CrSi2-type vanadium digermanide by r2SCAN meta-GGA -> ε″ (interband, 0.5 eV) 34, ε″ (interband, 0.75 eV) 20, ε″ (interband, 1 eV) 23, ε″ (interband, 1.25 eV) 30, ε″ (interband, 1.5 eV) 30, ε″ (interband, 2 eV) 27
Sr2Ca5Sn3N2 in Cmmm by r2SCAN meta-GGA -> ε″ (interband, 3 eV) 9.9, ε″ (interband, 5 eV) 5.7
La3Ir3Sb4 in I-43d by r2SCAN meta-GGA -> ε″ (interband, 3 eV) 12, ε″ (interband, 5 eV) 11
Sr2Rh4PdSn3 in P-4m2 by r2SCAN meta-GGA -> ε″ (interband, 0.5 eV) 66, ε″ (interband, 0.75 eV) 52, ε″ (interband, 1 eV) 39, ε″ (interband, 1.25 eV) 27, ε″ (interband, 1.5 eV) 22, ε″ (interband, 2 eV) 15
Ta4VRu5 in P4/mmm by r2SCAN meta-GGA -> ε″ (interband, 0.5 eV) 113, ε″ (interband, 0.75 eV) 33, ε″ (interband, 1 eV) 24, ε″ (interband, 1.25 eV) 22, ε″ (interband, 1.5 eV) 24, ε″ (interband, 2 eV) 26
Ta6VAl in Pm-3 by r2SCAN meta-GGA -> ε″ (interband, 0.5 eV) 102, ε″ (interband, 0.75 eV) 71, ε″ (interband, 1 eV) 61, ε″ (interband, 1.25 eV) 48, ε″ (interband, 1.5 eV) 40, ε″ (interband, 2 eV) 27
CaMgPd2 in P4/mmm by r2SCAN meta-GGA -> ε″ (interband, 3 eV) 5.2, ε″ (interband, 5 eV) 4.4
CaAg5Zn2 in Immm by r2SCAN meta-GGA -> ε″ (interband, 0.5 eV) 94, ε″ (interband, 0.75 eV) 65, ε″ (interband, 1 eV) 42, ε″ (interband, 1.25 eV) 27, ε″ (interband, 1.5 eV) 16, ε″ (interband, 2 eV) 6.6
Sc2AuZn in P4/mmm by r2SCAN meta-GGA -> ε″ (interband, 0.5 eV) 50, ε″ (interband, 0.75 eV) 57, ε″ (interband, 1 eV) 27, ε″ (interband, 1.25 eV) 19, ε″ (interband, 1.5 eV) 15, ε″ (interband, 2 eV) 10
ZrTiIr2 in P4/mmm by r2SCAN meta-GGA -> ε″ (interband, 3 eV) 20, ε″ (interband, 5 eV) 16
CaNiCu in Cm by r2SCAN meta-GGA -> ε″ (interband, 3 eV) 8.2, ε″ (interband, 5 eV) 4.5
ScNi7 in P-6m2 by r2SCAN meta-GGA -> ε″ (interband, 0.5 eV) 112, ε″ (interband, 0.75 eV) 68, ε″ (interband, 1 eV) 54, ε″ (interband, 1.25 eV) 33, ε″ (interband, 1.5 eV) 28, ε″ (interband, 2 eV) 17
Ba4BiAs2 in I-42d by r2SCAN+rVV10 -> ε″ (interband, 0.5 eV) 18, ε″ (interband, 0.75 eV) 11, ε″ (interband, 1 eV) 4.6, ε″ (interband, 1.25 eV) 1.3, ε″ (interband, 1.5 eV) 0.70, ε″ (interband, 2 eV) 3.6
NiRhZnIn in F-43m by r2SCAN meta-GGA -> ε″ (interband, 0.5 eV) 34, ε″ (interband, 0.75 eV) 21, ε″ (interband, 1 eV) 17, ε″ (interband, 1.25 eV) 16, ε″ (interband, 1.5 eV) 18, ε″ (interband, 2 eV) 14
Ni2S in Cmc21 by r2SCAN meta-GGA -> ε″ (interband, 3 eV) 14, ε″ (interband, 5 eV) 4.8
La2MgCoSb in P4/mmm by r2SCAN+rVV10 -> ε″ (interband, 0.5 eV) 24, ε″ (interband, 0.75 eV) 36, ε″ (interband, 1 eV) 25, ε″ (interband, 1.25 eV) 24, ε″ (interband, 1.5 eV) 17, ε″ (interband, 2 eV) 13
CaAuGa in P-6m2 by r2SCAN meta-GGA -> ε″ (interband, 3 eV) 4.2, ε″ (interband, 5 eV) 7.0
LaRu2SbN in Cmcm by r2SCAN meta-GGA -> ε″ (interband, 3 eV) 15, ε″ (interband, 5 eV) 8.5
YCu9Sn2 in P4/mbm by r2SCAN meta-GGA -> ε″ (interband, 0.5 eV) 100, ε″ (interband, 0.75 eV) 80, ε″ (interband, 1 eV) 64, ε″ (interband, 1.25 eV) 39, ε″ (interband, 1.5 eV) 35, ε″ (interband, 2 eV) 24
ReSi in P213 by r2SCAN meta-GGA -> ε″ (interband, 0.5 eV) 33, ε″ (interband, 0.75 eV) 40, ε″ (interband, 1 eV) 46, ε″ (interband, 1.25 eV) 24, ε″ (interband, 1.5 eV) 10, ε″ (interband, 2 eV) 11
Y2NiAu in Amm2 by r2SCAN meta-GGA -> ε″ (interband, 3 eV) 8.0, ε″ (interband, 5 eV) 5.0
Mg2PdAu4 in I4/mmm by r2SCAN meta-GGA -> ε″ (interband, 3 eV) 7.5, ε″ (interband, 5 eV) 4.5
Y3Rh2Sn in P4/mmm by r2SCAN meta-GGA -> ε″ (interband, 0.5 eV) 35, ε″ (interband, 0.75 eV) 35, ε″ (interband, 1 eV) 33, ε″ (interband, 1.25 eV) 30, ε″ (interband, 1.5 eV) 20, ε″ (interband, 2 eV) 15
AgGa2Al6 in C2/c by r2SCAN meta-GGA -> ε″ (interband, 0.5 eV) 241, ε″ (interband, 0.75 eV) 155, ε″ (interband, 1 eV) 105, ε″ (interband, 1.25 eV) 80, ε″ (interband, 1.5 eV) 59, ε″ (interband, 2 eV) 31
Mg2Pt in I4/mcm by r2SCAN meta-GGA -> ε″ (interband, 3 eV) 9.0, ε″ (interband, 5 eV) 4.7
HgSnSe in P3m1 by r2SCAN+rVV10 -> ε″ (interband, 3 eV) 23, ε″ (interband, 5 eV) 5.2
Sc3PdAl2 in P4/mmm by r2SCAN meta-GGA -> ε″ (interband, 0.5 eV) 20, ε″ (interband, 0.75 eV) 37, ε″ (interband, 1 eV) 32, ε″ (interband, 1.25 eV) 31, ε″ (interband, 1.5 eV) 28, ε″ (interband, 2 eV) 22
YPt3P in P4mm by r2SCAN meta-GGA -> ε″ (interband, 0.5 eV) 47, ε″ (interband, 0.75 eV) 47, ε″ (interband, 1 eV) 34, ε″ (interband, 1.25 eV) 35, ε″ (interband, 1.5 eV) 34, ε″ (interband, 2 eV) 19
La8PtIn2 in C2/m by r2SCAN meta-GGA -> ε″ (interband, 0.5 eV) 74, ε″ (interband, 0.75 eV) 56, ε″ (interband, 1 eV) 42, ε″ (interband, 1.25 eV) 35, ε″ (interband, 1.5 eV) 34, ε″ (interband, 2 eV) 24
Hf8Pd3Ag in P4/mmm by r2SCAN meta-GGA -> ε″ (interband, 0.5 eV) 41, ε″ (interband, 0.75 eV) 36, ε″ (interband, 1 eV) 30, ε″ (interband, 1.25 eV) 27, ε″ (interband, 1.5 eV) 24, ε″ (interband, 2 eV) 25
BaZn2GeSi in I4mm by r2SCAN meta-GGA -> ε″ (interband, 0.5 eV) 14, ε″ (interband, 0.75 eV) 12, ε″ (interband, 1 eV) 11, ε″ (interband, 1.25 eV) 15, ε″ (interband, 1.5 eV) 21, ε″ (interband, 2 eV) 22
ZrCu3Si2 in C2/m by r2SCAN meta-GGA -> ε″ (interband, 3 eV) 16, ε″ (interband, 5 eV) 9.8